Computed values

compound & symmetry & system & theory & volume [Å³/atom] \\
\hline
monoclinic BaAs3 & #12 & - & PBE & 28.3 \\
MgNiPb & Pnma & no spin & r2SCAN & 19.6 \\